Computed values

At the TASK level, an O vacancy in the interfacial region of orthorhombic HfO₂(100) on amorphous SiO₂ (o-HfO₂, d = 5.7 Å from interface 2, 3 Hf neighbours) (remark: one site in one model; a nearby site is lower; a lower state of another sort isn't counted; the same calculation in HSE06 missed its lab check) shows a defect charge transition energy (+2/+1) above the valence band edge of orthorhombic HfO₂ of 3.26 eV.